Ni5ZnAl4 (space group P4/mmm) | r2SCAN | unscreened Drude plasma frequency ħω_p: 6.48 eV | smallest principal Drude plasma energy ħω_p: 6.16 eV | lowest-energy plasmon: 17.86 eV | plasmonic quality factor −ε_1/ε_2 at 633 nm: 0.27 | opaque-surface solar absorptance α_sol: 37 % | visible light transmittance of a 10 nm film: 45 %
YbWF6 (space group P-1) | r²SCAN+U | mean atomic volume: 16.8 Å³ per atom